* B₄AlP₃As₂ (space group R3m, #160): GFN1-xTB (tight binding) atomic volume 14.1 Å³ per atom